Simulation summary

According to HSE06 + one-dimensional multiphonon theory, a N antisite on the Al site in w-aluminium nitride (spin-polarized, total moment 1 μB at charge state -1 and 2 μB at charge state -2) (remark: the carrier changes its orbital on the way; one vibration describes it poorly; such values missed their lab check badly, and real capture can be far faster) has a direct NMP electron capture cross section, 300 K, charge state -1 of 4.2e-21 cm², a direct NMP electron capture cross section, 150 K, charge state -1 of 3.6e-24 cm², a direct NMP electron capture cross section, 450 K, charge state -1 of 1.6e-19 cm², a direct multiphonon electron capture coefficient at room temperature for the defect in charge state -1 of 9e-14 cm³/s and an Eσ for electron capture near 300 K, initial charge state q = -1 of 0.26 eV.
According to CCSD(T)//ωB97X-D3(BJ), the gas-phase DEA reaction CaBr2 + e⁻ → CaBr + Br⁻ (remark: not checked against measurements) has a thermodynamic threshold energy at 0 K of 1.12 eV.